{"formula": "cubic HfN (100)/tetragonal Ba₂ZrO₄ (001)", "xc": "r2SCAN+rVV10", "remark": "this method failed a lab check: work of separation", "work of separation (WoS) [J m-2]": 0.796}
{"formula": "orthorhombic perovskite NaMgF₃ (010)/kesterite Cu₂ZnSnS₄ (001), fit 4", "xc": "r2SCAN+rVV10", "work of separation (WoS) [J m-2]": 0.612, "shortest interfacial contact distance [Å]": 2.24, "dipole potential step across the interface [eV]": -0.273}
{"formula": "tetragonal HfO₂ (100)/cubic Sc₂O₃ (110)", "xc": "r2SCAN+rVV10", "work of separation (WoS) [J m-2]": 3.33, "shortest interfacial contact distance [Å]": 2.04, "dipole potential step across the interface [eV]": 0.260}
{"formula": "trigonal MgCl₂ (0001)/monoclinic HfS₃ (001)", "xc": "r2SCAN+rVV10", "work of separation (WoS) [J m-2]": 0.213, "shortest interfacial contact distance [Å]": 3.48, "dipole potential step across the interface [eV]": 0.00894}
{"formula": "rhombohedral GeTe (112̄0)/tetragonal CuAlS₂ (110)", "xc": "r2SCAN+rVV10", "work of separation (WoS) [J m-2]": 0.429, "shortest interfacial contact distance [Å]": 2.48, "dipole potential step across the interface [eV]": -0.626}
{"formula": "hexagonal Ti (101̄0)/tetragonal TiAl₃ (101)", "xc": "r2SCAN+rVV10", "work of separation (WoS) [J m-2]": 4.27, "shortest interfacial contact distance [Å]": 2.63, "work function of Ti minus that of TiAl₃ [eV]": -0.508}
{"formula": "chalcopyrite AgGaTe₂ (101)/monoclinic V₂O₅ (001)", "xc": "r2SCAN+rVV10", "work of separation (WoS) [J m-2]": 0.313, "shortest interfacial contact distance [Å]": 1.94, "dipole potential step across the interface [eV]": -1.97}
{"formula": "cubic BaTe (100)/cubic Si (100)", "xc": "r2SCAN+rVV10", "work of separation (WoS) [J m-2]": 0.671, "shortest interfacial contact distance [Å]": 2.61, "dipole potential step across the interface [eV]": -1.71}
{"formula": "P4/mmm TiAl(101) on Fd-3m PrPt2(111)", "xc": "r2SCAN+rVV10", "work of separation (WoS) [J m-2]": 3.22, "shortest interfacial contact distance [Å]": 2.58, "work function of TiAl minus that of PrPt₂ [eV]": 0.449}
{"formula": "fcc Rh (100)/tetragonal SrWO₄ (001)", "xc": "r2SCAN+rVV10", "remark": "this method failed a lab check: work of separation", "work of separation (WoS) [J m-2]": 1.05}
{"formula": "tetragonal ScVO₄ (100)/tetragonal LuVO₄ (100)", "xc": "r2SCAN+rVV10", "work of separation (WoS) [J m-2]": 1.71, "shortest interfacial contact distance [Å]": 2.13, "dipole potential step across the interface [eV]": 0.235}
{"formula": "hexagonal Zr (101̄0)/hexagonal BeO (101̄0)", "xc": "r2SCAN+rVV10", "remark": "this method failed a lab check: work of separation", "work of separation (WoS) [J m-2]": 1.38}